{"compound": "MnPd2Sn", "space_group": "Fm-3m", "system": "(110) surface, 6.7 Å film", "method": "r2SCAN+rVV10", "magnetic moment [μB/atom]": 1.16}
{"compound": "NdRhSi3", "space_group": "I4mm, No. 107", "method": "PBEsol+SOC", "magnetic moment [μB/atom]": 0.65}
{"compound": "WMoVSe6", "space_group": "Cm", "system": "sheet, 2 layers", "method": "r²SCAN", "magnetic moment [μB/atom]": 0.11}
{"compound": "FeMn4Ni4Pt (110) surface", "space_group": "P4/m, No. 83", "system": "4.7 Å film", "method": "PBEsol+SOC", "magnetic moment [μB/atom]": 2.22}
{"compound": "Co6FeGa4Mn", "space_group": "I4/mmm, No. 139", "method": "TM", "magnetic moment [μB/atom]": 0.81}
{"compound": "AgCo2Cu", "space_group": "I4/mmm, No. 139", "method": "HISS", "remark": "doubtful: the cells may be in different spin or electronic states, so their differences needn't come from the stated change", "magnetic moment [μB/atom]": 1.05}
{"compound": "ZrCo2Ni4", "system": "(101) film, about 11 Å thick (on the ordered crystal's own axes), with Pd for the outermost Ni", "method": "HSE", "magnetic moment [μB/atom]": 0.76}
{"compound": "BaS3V", "system": "(110) film, about 11 Å thick, with Te for the outermost S", "method": "HSE", "magnetic moment [μB/atom]": 0.20}
{"compound": "Co (111) surface", "space_group": "Fm-3m, No. 225", "system": "8.0 Å film", "method": "MVS", "magnetic moment [μB/atom]": 1.77}
{"compound": "Co4Fe (110) surface", "space_group": "I4/m, No. 87", "system": "8.8 Å film", "method": "GGA-PBEsol", "magnetic moment [μB/atom]": 1.90}
{"compound": "Co3Fe2Ni2", "system": "(100) film, about 8 Å thick (on the ordered crystal's own axes), with Ru for the outermost Fe", "method": "N12", "magnetic moment [μB/atom]": 1.44}
{"compound": "CuGdO3 (100) surface", "space_group": "Pnma, No. 62", "system": "12.5 Å film", "method": "HSE", "magnetic moment [μB/atom]": 1.40}
{"compound": "scheelite-type EuMoO4", "method": "r²SCAN", "magnetic moment [μB/atom]": 1.17}
{"compound": "Co2IrRh (100) surface", "space_group": "I-4m2, No. 119", "system": "7.2 Å film", "method": "r²SCAN", "magnetic moment [μB/atom]": 1.38}
{"compound": "Cr2Hf3N5 (001) surface", "space_group": "I4/mmm, No. 139", "system": "10.9 Å film", "method": "HSE", "magnetic moment [μB/atom]": 0.69}
{"compound": "O3ScV (11-20) surface", "space_group": "R-3, No. 148", "system": "5.1 Å film", "method": "r²SCAN", "magnetic moment [μB/atom]": 0.40}
{"compound": "Co5Ir (010) surface", "space_group": "Cm, No. 8", "system": "7.6 Å film", "method": "HSE", "magnetic moment [μB/atom]": 1.78}
{"compound": "Ni2Pd13 (010) surface", "space_group": "P-1, No. 2", "system": "12.6 Å film", "method": "HISS", "magnetic moment [μB/atom]": 0.52}
{"compound": "FeZr3 (100) surface", "space_group": "Cmcm, No. 63", "system": "8.1 Å film", "method": "r²SCAN", "magnetic moment [μB/atom]": 0.31}
{"compound": "Er2O2Se", "space_group": "P-3m1, No. 164", "method": "HISS", "magnetic moment [μB/atom]": 1.20}
{"compound": "Au8Cu2Mn (110) surface", "space_group": "C2/m, No. 12", "system": "7.7 Å film", "method": "HSE", "magnetic moment [μB/atom]": 0.43}
{"compound": "CsTe2Ti", "space_group": "C2/c, No. 15", "method": "BEEF-vdW", "magnetic moment [μB/atom]": 0.25}
{"compound": "Ga2TiZr2 (101) surface", "space_group": "P4/mbm, No. 127", "system": "5.0 Å film", "method": "HSE", "magnetic moment [μB/atom]": 0.21}
{"compound": "CrRu4V3", "space_group": "Im-3m, No. 229", "method": "GGA-PBEsol", "magnetic moment [μB/atom]": 0.43}
{"compound": "CuS2C2O6F6", "space_group": "P-1", "method": "LDA", "magnetic moment [μB/atom]": 0.00}
{"compound": "S2Se2VZr", "space_group": "P2/m, No. 10", "system": "sheet, 1 layer", "method": "HSE12", "magnetic moment [μB/atom]": 0.23}
{"compound": "clinopyroxene CaFeGe2O6", "method": "GGA-PBEsol", "magnetic moment [μB/atom]": 0.40}
{"compound": "Fe2N3S", "space_group": "Pm, No. 6", "method": "GGA-PBEsol", "magnetic moment [μB/atom]": 0.11}
{"compound": "CoCu4", "system": "(0001) film, about 10 Å thick ({111} on the underlying cubic axes), with Fe for the outermost Cu", "method": "r²SCAN", "magnetic moment [μB/atom]": 1.52}
{"compound": "Fe2GePY (100) surface", "space_group": "I4mm, No. 107", "system": "5.8 Å film", "method": "HSE", "magnetic moment [μB/atom]": 1.09}
{"compound": "AlCo4Ti5 (101) surface", "space_group": "P4/mmm, No. 123", "system": "8.5 Å film", "method": "GGA-PBEsol", "magnetic moment [μB/atom]": 0.28}
{"compound": "Fe2Si (11-20) surface", "space_group": "P-3m1, No. 164", "system": "3.9 Å film", "method": "PBEsol+SOC", "magnetic moment [μB/atom]": 1.26}